Simulation summary

| Formula | Case | Functional | Remark | Result |
|---|---|---|---|---|
| a-SiO₂ (4.1 OH/nm²) | reaction OH* + Si(OH)(OtBu)3 → C12H27O4Si* + H2O (Si(OH)(OtBu)3 = tris(tert-butoxy)(hydroxy)silane), 1.45 nm² supercell | r²SCAN+rVV10 | one patch of a glass that a learned potential made; the slab has a lower form | QTAIM charge of the reacting Si atom at the transition state 3.34 e; QTAIM charge of the reacting H atom at the transition state 0.63 e |
| amorphous Si3N4 with 4.3 NH2 and 4.3 NH per nm² | reaction [C2H3O2]* + Ru(acac)3 → acac* + [C2H3O2]Ru(acac)2 (Ru(acac)3 = tris(acetylacetonato)ruthenium) at a full inhibitor layer of acetic acid (bound by AcOH + NH2* → C2H3O2* + NH3; 4.3 per nm²), less one molecule per cell,, 1.16 nm² cell | r²SCAN+rVV10 | one patch of a glass that a learned potential made; the slab has a lower form | QTAIM charge of the reacting Si atom at the transition state 3.14 e; QTAIM charge of the reacting Ru atom at the transition state 1.68 e |